Within HSE06, orthorhombic SnTi3 (-4.5% biaxial strain in the (001) plane) is found to have a density of electronic states g(E) within roughly 0.2 eV on either side of the Fermi level of 0.586 states/eV per atom, a strain energy per atom of 68.27 meV atom⁻¹ and an average in-plane stress (σ_xx + σ_yy)/2 (tensile > 0) of -15.11 GPa.
Within HSE06, Zn2WZr5 (No. 139) (-2% biaxial strain in the (110) plane) is found to have a density of electronic states g(E) within roughly 0.2 eV on either side of the Fermi level of 0.860 states/eV per atom.